Calculated properties

HISS run on O interstitial near the amorphous Al₂O₃/amorphous InGa₃Zn₂O₈ interface, a-InGa₃Zn₂O₈, 0.8 Å from interface 1, bonding 1 O + 1 Zn (charge +1) / 1 Al + 1 Ga + 1 Zn (charge -2) (remark: one site in one model; includes a wider rearrangement of the stack; the defect moves or rebonds away from this site; not converged with the cell's size; its depth differs with its charge; the same calculation in HSE06 missed its lab check) finished: E_t − E_v (0/-2), a-InGa₃Zn₂O₈ = 2.62 eV